Computed values

crystal & space group & case & method & compression modulus [GPa] \\
\hline
Fe2In & P-3m1 & on the lattice of Fe2Al & GGA-PBEsol & 316 \\
Nb5RuGe2 & P-4m2 & - & MACE-MPA-0 (machine-learned potential) & 198 \\